DFT results

According to GGA-PBE, a Te_{Se} center (next to 4 Hg) in Zn2HgS2Se [P3m1] (1 out of 6) has an energy of substitution of 0.4 eV. According to HSE06@PBE, a Bi_{Sb} center in a sheet of SnSb2Te4 (1 out of 8) has an ionization potential (IP) of 5.0 eV. At the rev-vdW-DF2 level, an ultrathin sheet of PdTa2S6 [C2/m] (N = 2 layers) shows a vacuum work function of 5.7 eV. In the lab, Y2O3 (Ia-3) shows a formation enthalpy of -440 kcal/mol (298 K). According to GGA-PBEsol, Y2O3 [R-3c] has an E_form of -3.7 eV atom⁻¹. At the GFN1-xTB (tight binding) level, MoZrS4 [Pmma] (remark: doubtful: it relaxed to a cell whose proportions differ from the given one's by over 8%) shows a mean density of states in a window of roughly ±0.4 eV centred on EF of 0.590 states/eV per atom. At the r2SCAN meta-GGA level, a La_{Ba} center in NaCl-type BaS (6.25% La doping) shows a length of lattice vector a of 6.380 Å, an average distance from the impurity site to the 6 nearest atoms of 2.999 Å and an atomic volume change ΔΩ/Ω0 of -1.970 %. At the GGA-PBE level, Os4ScLu [P63mc] shows an E_form of -0.4 eV atom⁻¹. At the revPBE level, quaternary Heusler SnNiCoMn shows a mean density of states in a window of roughly ±0.4 eV centred on EF of 0.665 states/eV per atom, a spin polarisation in the vicinity of the Fermi level of -31.15 % and a highest spin moment of any atom of 3.632 μB.